{"compound": "the reaction CHCHCHCHCH* → CHCHCCHCH* + H* on Co/Si-terminated CoSi2(110)", "method": "rev-vdW-DF2", "C-H separation at the saddle point for the dissociating bond [Å]": 1.44, "transition-state imaginary-mode wavenumber with immobile slab atoms, sign dropped [cm^-1]": 1185, "net atomic Bader charges summed over the adsorbate in the transition state [e]": -2.15, "ZPE correction to Ea,fwd [eV]": -0.16}
{"compound": "reaction CpH* → (Cp)* + H* on Si-terminated NiSi2(111) precovered with 15.6 Si per nm²", "system": "surface cell area 1.15 nm²", "method": "rev-vdW-DF2", "remark": "the surface itself rearranges; the layer rearranges into a lower form than its reference", "C-H separation at the saddle point for the dissociating bond [Å]": 1.50, "transition-state imaginary-mode wavenumber with immobile slab atoms, sign dropped [cm^-1]": 1198, "net atomic Bader charges summed over the adsorbate in the transition state [e]": -0.65, "ZPE correction to Ea,fwd [eV]": -0.21}
{"compound": "CH₃CH(CH₂)CH₃* → CH₃C(CH₂)CH₃* + H* over the clean Al-terminated D023-ZrAl₃(110) surface", "method": "rev-vdW-DF2", "C-H separation at the saddle point for the dissociating bond [Å]": 1.64, "transition-state imaginary-mode wavenumber with immobile slab atoms, sign dropped [cm^-1]": 818, "net atomic Bader charges summed over the adsorbate in the transition state [e]": -0.86, "ZPE correction to Ea,fwd [eV]": -0.17}
{"compound": "reaction Ir(MeCp)(cod)* + O* → Ir(cyclo[C(CH2)CHCHCHCH])(cod)* + OH* on Ir(211) precovered with 7.7 O per nm²", "system": "1.82 nm² cell, cod: 1,5-cyclooctadiene", "method": "rev-vdW-DF2", "C-H separation at the saddle point for the dissociating bond [Å]": 1.35, "H···O distance in the TS geometry (bond making) [Å]": 1.26, "transition-state imaginary-mode wavenumber with immobile slab atoms, sign dropped [cm^-1]": 1317, "net atomic Bader charges summed over the adsorbate in the transition state [e]": 0.29, "ZPE correction to Ea,fwd [eV]": -0.12}
{"compound": "bond cleavage in HCOOH* to yield COOH* and H* on Mo(110) with an acetylacetonate adlayer of 2.3 ligands nm⁻²", "system": "1.75 nm² cell, acac: acetylacetonate", "method": "rev-vdW-DF2", "remark": "the layer has a lower arrangement that the search missed; the saddle is mainly another motion than the bond's breaking", "C-H separation at the saddle point for the dissociating bond [Å]": 1.20, "transition-state imaginary-mode wavenumber with immobile slab atoms, sign dropped [cm^-1]": 213, "net atomic Bader charges summed over the adsorbate in the transition state [e]": -0.81, "ZPE correction to Ea,fwd [eV]": -0.06}
{"compound": "CH₃NC(CH₃)NCH₂* → CH₃NC(CH₃)NCH* + H* on Al/Ru-terminated RuAl(110)", "method": "rev-vdW-DF2", "C-H separation at the saddle point for the dissociating bond [Å]": 1.47, "transition-state imaginary-mode wavenumber with immobile slab atoms, sign dropped [cm^-1]": 727, "net atomic Bader charges summed over the adsorbate in the transition state [e]": -0.93, "ZPE correction to Ea,fwd [eV]": -0.09}
{"compound": "elementary step Rh(hfac)(CO)₂* → Rh(CF₃C(O)CC(CF₃)O)(CO)₂* + H* on Zn-precovered Rh(111) (15.9 Zn/nm²)", "system": "1.57 nm² cell, hfac: hexafluoroacetylacetonate", "method": "rev-vdW-DF2", "remark": "the barrier may be too high, as the path starts above the reactants' lowest state", "C-H separation at the saddle point for the dissociating bond [Å]": 1.99, "transition-state imaginary-mode wavenumber with immobile slab atoms, sign dropped [cm^-1]": 685, "net atomic Bader charges summed over the adsorbate in the transition state [e]": -1.76, "ZPE correction to Ea,fwd [eV]": -0.29}
{"compound": "splitting of surface-bound CH₂CHCHC into surface-bound CHCHCHC and one hydrogen adatom on the silicon/titanium-terminated (131) face of C54 TiSi₂ (a-axis shortest, c-axis longest)", "method": "rev-vdW-DF2", "remark": "the barrier may be far too high, as the path may not begin at the reactant's lowest pose", "C-H separation at the saddle point for the dissociating bond [Å]": 1.60, "transition-state imaginary-mode wavenumber with immobile slab atoms, sign dropped [cm^-1]": 1147, "net atomic Bader charges summed over the adsorbate in the transition state [e]": -2.80, "ZPE correction to Ea,fwd [eV]": -0.14}
{"compound": "the reaction Ru(acac)3* + O* → Ru(CH3C(O)CHC(CH2)O)(acac)2* + OH* on Ru(10-15) precovered with 5.9 O per nm²", "system": "1.69 nm² cell, acac: acetylacetonate", "method": "rev-vdW-DF2", "remark": "the layer rearranges into a higher form than its reference, and a lower one may exist; the search may have missed a lower arrangement of the layer", "C-H separation at the saddle point for the dissociating bond [Å]": 1.39, "H···O distance in the TS geometry (bond making) [Å]": 1.35, "transition-state imaginary-mode wavenumber with immobile slab atoms, sign dropped [cm^-1]": 1567, "net atomic Bader charges summed over the adsorbate in the transition state [e]": -1.38, "ZPE correction to Ea,fwd [eV]": -0.15}
{"compound": "the reaction CH2CHCH2* → CH2CHCH* + H* on N/Ti-terminated TiN(100)", "method": "rev-vdW-DF2", "C-H separation at the saddle point for the dissociating bond [Å]": 1.50, "transition-state imaginary-mode wavenumber with immobile slab atoms, sign dropped [cm^-1]": 856, "net atomic Bader charges summed over the adsorbate in the transition state [e]": -0.59, "ZPE correction to Ea,fwd [eV]": -0.18}